First-principles data

orthorhombic MoW2Si (space group Ama2, #40) / HSE / mean atomic volume 14.6 A^3/atom
MgMoNi2C (space group P4/mmm), on the lattice of MgFeNi2C / r²SCAN (remark: without LO-TO splitting) / maximum zone-center phonon frequency (no LO-TO splitting) 862 cm^-1
tetragonal Ga2CdZr (space group P4/mmm, #123) / BEEF-vdW / formation energy per atom -0.34 eV/atom
trigonal RhKS2 (space group P-3m1, #164) / GGA-PBEsol / bulk modulus B 72 GPa
tetragonal Al2Pt2LaB (space group P4/mmm, #123) / GGA-PBEsol (remark: without LO-TO splitting) / maximum zone-center phonon frequency (no LO-TO splitting) 396 cm^-1
orthorhombic Ga2In2Sc4SrBa (space group Amm2, #38) / PET-OMat-S (machine-learned potential) / isotropic shear modulus μ (Hill approximation) 16.36 GPa / Young's modulus E in the Hill approximation 43.41 GPa / Poisson's ratio (Voigt–Reuss–Hill average) 0.327 / polycrystalline longitudinal sound velocity 3.752 km s⁻¹ / transverse sound velocity vt of the polycrystalline aggregate 1.903 km s⁻¹ / Debye temperature from elastic wave velocities 208.0 K
tetragonal AlCuAu2 (space group P4/mmm, #123), using the Pt2CuAl cell parameters / HSE / calculated Eg 0.00 eV
trigonal PtSrSeO6 (space group P312, #149) / r²SCAN+D3(BJ)-ATM / total (electronic + ionic) dielectric constant 9.1
monoclinic AuAgBa2AsP (space group Cm, #8) / HSE (remark: doubtful: it includes the strain energy of another functional's geometry) / formation energy per atom -0.94 eV/atom
trigonal Mg3HgSe3Te (space group P3m1, #156), +2.4% (11-20) biaxial strain / r²SCAN+D3(BJ)-ATM / calculated Eg 0.74 eV
rhombohedral NiCoGeSi3 (space group R3m, #160), uniaxial [0001] strain of -0.8% / r²SCAN / density of states N(E) averaged over approximately EF ± 0.2 eV 0.187 states/eV per atom / strain energy 0.632 meV atom⁻¹ / longitudinal stress in uniaxial tension (+) or compression (−) -1.908 GPa
MgMnPt2 (space group Pmmm), +2.25% uniaxial strain along [110] / DFT-LDA / net magnetic moment μ 0.00 μB/atom